Q: What does r2SCAN meta-GGA give for O12Sb5Sm3 in I-43m, cubic?
A: The B/G is 1.51, the speed of sound (longitudinal) is 4.47 km s⁻¹, the speed of sound (transverse waves) is 2.65 km s⁻¹, the mean sound speed is 2.94 km s⁻¹, the θD is 344 K and the κL,min is 0.84 W/m-K.

Task: estimate the r2SCAN+rVV10 result for AgIn2AsSe2 in I-4m2.
Answer: B/G 3.41, speed of sound (longitudinal) 3.68 km s⁻¹, speed of sound (transverse waves) 1.69 km s⁻¹, mean sound speed 1.90 km s⁻¹, θD 187 K and κL,min 0.43 W/m-K

Task: estimate the r2SCAN meta-GGA result for AlCo3Fe2 in Cmmm, orthorhombic (remark: metallic, and in good metals electrons carry most of the heat).
Answer: B/G 1.68, speed of sound (longitudinal) 6.94 km s⁻¹, speed of sound (transverse waves) 4.00 km s⁻¹, mean sound speed 4.44 km s⁻¹, θD 587 K and κL,min 1.6 W/m-K

Task: estimate the r2SCAN meta-GGA result for Ni4Ti2Zn3 in C2/m, monoclinic (remark: metallic, and in good metals electrons carry most of the heat).
Answer: B/G 2.80, speed of sound (longitudinal) 5.59 km s⁻¹, speed of sound (transverse waves) 2.75 km s⁻¹, mean sound speed 3.09 km s⁻¹, θD 397 K and κL,min 1.2 W/m-K